Calculated properties

With harmonic transition-state theory on RPBE//rev-vdW-DF2, we obtain for CH3OH(a) → CH3(a) + OH(a) on the rhodium (100) surface a log10 of the forward rate constant in s⁻¹ (200 °C) of -3.7, a log10 of the forward rate constant in s⁻¹ (300 °C) of -0.9, a log10 of the forward rate constant in s⁻¹ (400 °C) of 1.1, a log10 of the backward rate constant in s⁻¹ (300 °C, per site at unit coverages) of -3.7 and a log10 of the reaction probability per collision from the gas (300 °C) of -16.4. With harmonic transition-state theory on rev-vdW-DF2, we obtain for the reaction Ir(C2H4)2(Cp)* → Ir(C2H4)2* + (Cp)* on Ir(111) precovered with 1.9 (Cp) per nm² (periodic surface cell of 1.61 square nanometres) (remark: this method missed its lab check on clean surfaces' barriers; the layer has a lower arrangement that the search missed; the path may rise further; only an estimate, as no saddle converged; may be too fast, as any rise to the separated fragments isn't counted) a log10 of the forward rate constant in s⁻¹ (200 °C) of 2.2, a log10 of the forward rate constant in s⁻¹ (300 °C) of 4.0 and a log10 of the forward rate constant in s⁻¹ (400 °C) of 5.2. With harmonic transition-state theory on RPBE//rev-vdW-DF2, we obtain for RuOF4* → RuOF3* + F* on Ru(0001) precovered with 7.9 CO/nm² (periodic surface cell of 1.02 square nanometres) (remark: may be too fast, as any rise to the separated fragments isn't counted) a log10 of the forward rate constant in s⁻¹ (200 °C) of 9.5, a log10 of the forward rate constant in s⁻¹ (300 °C) of 10.2, a log10 of the forward rate constant in s⁻¹ (400 °C) of 10.7 and a log10 of the reaction probability per collision from the gas (300 °C, if the layer doesn't block it) of 0.0.